Crystal & Symmetry & System & Theory & Remark & Result \\
\hline
Ta$_{3}$V$_{2}$CN$_{4}$ & P$\bar{6}$m2, #187 & - & PET-OMat-S (machine-learned potential) & - & min. optical phonon freq. at Γ (imag. as negative) 81.76 cm⁻¹ \\
AgBiO$_{2}$ & C2/m, #12 & - & hybrid DFT (HSE06) & doubtful: it includes the strain energy of another functional's geometry & enthalpy of formation -0.74 eV atom⁻¹ \\
VMnIrNi & Pmmm & - & DFT (r2SCAN) & doubtful & lattice constant a 3.653 angstrom; unit-cell parameter b 3.672 angstrom; unit-cell edge length c 3.808 angstrom; density 11.60 g cm⁻³; average nearest-neighbour interatomic distance 2.590 angstrom \\
CaY$_{2}$SnO$_{6}$ & R3, #146 & - & DFT (r2SCAN) & - & calculated band gap 4.26 eV \\
CaLiAl & P$\bar{6}$2m, #189 & - & DFT (LDA) & - & volume per atom 23.6 Å³/atom \\
Ca$_{2}$Rh$_{2}$Zn & Immm, #71 & - & DFT (PBEsol) & - & density of states within about 0.2 eV of the Fermi energy 0.608 states/eV per atom; isotropic shear modulus μ (Hill approximation) 31.07 GPa; VRH Young's modulus 82.86 GPa; Poisson's ratio (Voigt–Reuss–Hill average) 0.334; polycrystalline longitudinal sound velocity 4.573 km/s; aggregate shear-wave velocity V$_{S}$ 2.285 km/s \\
LuMoO$_{4}$F & P$\bar{1}$, #2 & - & PET-MAD-S 1.6 (machine-learned potential) & without LO-TO splitting & highest optical phonon frequency at Γ 942 cm⁻¹ \\
K$_{2}$FeGeTe$_{4}$ & I$\bar{4}$2m, #121 & -0.5% [001] uniaxial strain & WC & - & largest single-site spin moment (m$_{max}$) 3.142 μB \\
Cu$_{2}$HgSiSeS$_{2}$Te & Cm, #8 & -1% [100] uniaxial strain & DFT (r2SCAN) & without LO-TO splitting & highest optical phonon frequency at Γ 460 cm⁻¹ \\
Cs$_{2}$ZnO$_{2}$ & I4/mmm, #139 & - & mBJ & doubtful & hole effective mass (harmonic mean over directions) 2.304 m₀ \\
WPd2 & I4/mmm & - & HSEsol & - & density of states within about 0.2 eV of the Fermi energy 0.363 states/eV per atom; average v$_{F}$ 2.627 10⁵ m/s \\
SrSnSeO$_{6}$ & P312, #149 & - & DFT (PBEsol) & - & elastic constant C$_{33}$ 113.9 GPa; elastic constant C$_{44}$ 40.77 GPa; Poisson's ratio (Voigt–Reuss–Hill average) 0.296; polycrystalline longitudinal sound velocity 5.664 km/s; aggregate shear-wave velocity V$_{S}$ 3.048 km/s; Debye temperature Θ$_{D}$ from the average sound velocity 423.9 K \\